Simulation summary

Q: What does DFT (r2SCAN) give for Nb2VRu5 (space group Pbam)?
A: The plasma frequency is 3.31 eV, the RMS Fermi velocity is 4.10 ×10⁵ m/s, the electrical resistivity times electron MFP is 20.1 ×10⁻¹⁶ Ω m², the lowest plasma frequency ω_p is 2.75 eV, the largest principal plasma frequency is 3.69 eV and the ρλ product along the best axis is 16.6 ×10⁻¹⁶ Ω m².